| formula | system | theory | ¹⁴N nuclear quadrupole coupling constant [MHz] | spin-up minus spin-down electron count in the atom's Voronoi cell [electrons] |
|---|---|---|---|---|
| beta-trisilicon tetranitride | Mg-on-Si substitution paired with H at an interstitial site, charge 0, spin 1/2, about Cs symmetry, nucleus: N with 3 Si at 1.74 to 1.77 Å, 2.83 Å from the atom with the most spin, mean of 2 alike | r2SCAN on HSE06 geometries | -1.37 | 0.099 |